compound & space group & case & theory & remark & result \\
\hline
monoclinic Mo$_{2}$W$_{2}$S$_{3}$Se$_{5}$ & #8 & - & PBE+D3(BJ) & - & volume 18.9 Å³/atom \\
orthorhombic hafnium tantalum titanium silicide (HfTa$_{2}$TiSi$_{4}$) & #47 & external pressure of 10 GPa & r2SCAN+rVV10 & - & computed band gap 0.00 eV \\
TiMo2NbO8 & Cmmm & at 4 GPa & PBE & - & density of states within about 0.4 eV of the Fermi level 0.421 states/eV per atom \\
monoclinic scandium lutetium aluminum oxide (ScLuAl$_{2}$O$_{6}$) & #14 & - & HSE03 & - & computed smallest direct gap 4.498 eV \\
wurtzite SiC & - & uniaxial [0001] strain of -1.5%, laterally clamped & Tersoff (force field) & - & lowest optical phonon at the zone centre (negative if imaginary) 340.6 cm⁻¹ \\
Ru3NiGeSi3 & Pm & on the lattice of Pt3NiGeSi3 & r²SCAN & - & density of states within about 0.2 eV of the Fermi level 0.695 states/eV per atom \\
Na5MnO4 & Pmn21 & spins ferromagnetic & TPSS & - & net magnetic moment 0.40 μB/atom \\
cubic calcium strontium tin selenide (CaSrSn$_{2}$Se$_{6}$) & #225 & - & vdW-DF & doubtful: it includes the strain energy of another functional's geometry & formation energy -0.62 eV/atom \\